{"formula": "tetragonal polymorph of Hf0.5Zr0.5O2 (P42/nmc) with 3.12% of its cation sites taken by Gd and 3.12% by Ta", "case": "stress-free, one quasi-random Hf15Zr15GdTaO64 cell", "xc": "r2SCAN+rVV10", "remark": "not checked against measurements; the cell is held, and may deform if free", "average ion-clamped dielectric constant ε∞": 4.93}
{"formula": "free-standing rutile (P42/mnm) TiO2(100) slab with 6 cation layers", "case": "2×2 cell, with 3 × (O replaced by NH) on each face per 54 Å² cell", "xc": "r2SCAN+rVV10", "remark": "not checked against measurements; sensitive to the arrangement of H", "interlayer spacing between cation layers 1 and 2 (numbered from the surface with the higher vacuum level) [Å]": 2.196, "interlayer spacing between cation layers 2 and 3 (numbered from the surface with the higher vacuum level) [Å]": 2.319, "interlayer spacing between cation layers 3 and 4 (numbered from the surface with the higher vacuum level) [Å]": 2.286, "interlayer spacing between cation layers 4 and 5 (numbered from the surface with the higher vacuum level) [Å]": 2.321, "interlayer spacing between cation layers 5 and 6 (numbered from the surface with the higher vacuum level) [Å]": 2.195}
{"formula": "antipolar orthorhombic (Pbca) Hf0.5Zr0.5O2 with Sc on 6.25% of the cation sites and compensating vacancies on 1.56% of the O sites", "case": "clamped to the polar phase's (111) plane at -1% biaxial strain, in its own lowest orientation, one quasi-random Hf15Zr15Sc2O63 cell", "xc": "HSE06 on r2SCAN+rVV10 geometries", "remark": "not checked against measurements", "highest occupied energy level vs. that of the ferroelectric Pca2_1 film, aligned on the anions [eV]": -0.10, "CBO with respect to the polar Pca21 film, aligned at the anions [eV]": -0.03}
{"formula": "gaseous IrO2H", "case": "name: hydridodioxoiridium", "xc": "r2SCAN-D4//ωB97X-D3(BJ)", "remark": "not checked against measurements", "IP_vert [eV]": 10.85, "ionization energy (adiabatic) [eV]": 10.66, "vertical EA [eV]": 1.35, "electron affinity (adiabatic) [eV]": 1.85, "VDE (anion) [eV]": 2.09}
{"formula": "Cl5Mo", "sg": "P-1", "xc": "RPBE//rev-vdW-DF2", "remark": "not checked against measurements; has imaginary modes; open d shells are described poorly without a U", "enthalpy of formation at 298 K from solid Mo and Cl2 gas at 1 bar (harmonic approximation) [eV/atom]": -0.721}
{"formula": "two-atom system of uncharged Sc and Co in free space", "case": "lowest electronic state found, positive if the Co end is positive", "xc": "scalar-relativistic r2SCAN", "dipole moment μ at an interatomic distance of 0.5 Å [D]": -4.46, "dipole moment μ at an interatomic distance of 0.6 Å [D]": 2.47, "dipole moment μ at an interatomic distance of 0.7 Å [D]": -1.03, "dipole moment μ at an interatomic distance of 0.8 Å [D]": -2.46, "dipole moment μ at an interatomic distance of 0.9 Å [D]": -3.18, "dipole moment μ at an interatomic distance of 1 Å [D]": -3.50}
{"formula": "amorphous multicomponent oxide with In, Ga and Zn cations in a mole ratio of 1:1:4", "case": "O atom (bonded to 1 In, 1 Ga and 2 Zn; 3.25 Å from the defect) at an O vacancy (charge 0; the missing O was bonded to 4 Zn; nearest metals Zn at 1.5 Å, Zn at 1.8 Å, Zn at 1.9 Å, Zn at 2.8 Å and Zn at 3.3 Å)", "xc": "r2SCAN", "remark": "not checked against measurements; a learned potential made the glass; with the core hole its sign may differ", "initial-state O 1s core-level binding energy shift relative to the O average in the defect-free film [eV]": 0.25, "defect-induced initial-state shift in the O 1s binding energy of the same atom [eV]": 0.09}
{"formula": "a single Ru adatom on bare GaAs(110)", "xc": "HSE06//r2SCAN+rVV10", "remark": "the same calculation in r2SCAN+rVV10 missed its lab check on barriers; it lies within the top layers, so is no ordinary adatom; functionals disagree on its spin", "hopping diffusion barrier E_hop along the lowest-barrier direction [eV]": 0.873, "adatom migration barrier for hopping in the second most favorable direction [eV]": 1.673}